DFT results

Crystal; Space group; System; expt.; Functional; Remark; Heat of formation [eV/atom]
monoclinic W2NbSi6; C2/m; -; -; LDA; doubtful: it includes the strain energy of another functional's geometry; -0.47
cubic YHg; Pm-3m; -; -; rSCAN; doubtful: it includes the strain energy of another functional's geometry; -0.60
rhombohedral HgPbSTe; R3m; -; -; optB86b-vdW; doubtful: it includes the strain energy of another functional's geometry; -0.25
monoclinic Ba3CuVO6; C2/c; -; -; PBE+U; -; -2.57
CoPtPd2Si4; Pm; -; -; PBE; -; -0.58
tetragonal Ru3Ga; I4/mmm; -; -; r2SCAN; doubtful: it includes the strain energy of another functional's geometry; 0.00
wolframite NiWO4; -; spins ferromagnetic; NiWO4 (P2/c): formation enthalpy -1128 kJ/mol (298 K); PBEsol; -; -1.73
tetragonal Sc6CdB2Sb; P4/mmm; -; -; PBE; doubtful: it includes the strain energy of another functional's geometry; -0.48
Y2Ge2Te5; P-3m1; -; -; PET-OMat-S (machine-learned potential); doubtful: it includes the strain energy of another functional's geometry; -0.76
monoclinic BiSb3SeTe5; Cm; -; -; MACE-MPA-0+D3(BJ) (machine-learned potential); -; -0.15
rhombohedral Ga2SeS; R3m; -; -; PET-OMat-S+D3(BJ) (machine-learned potential); -; -0.63
hexagonal KMoAsCl2; P-6m2; -; -; r2SCAN; doubtful: it includes the strain energy of another functional's geometry; -1.00